Computed values

formula	space group	theory	energy loss at the strongest EEL peak by time-dependent density functional theory [eV]
Ta2MoTc	Fm-3m	time-dependent LDA	23.9
α-LiAlO2	-	time-dependent LDA	23.9
Ac3BeAlS7	P63	time-dependent r2SCAN	24.3
FeB-type MnB	-	time-dependent LDA	26.0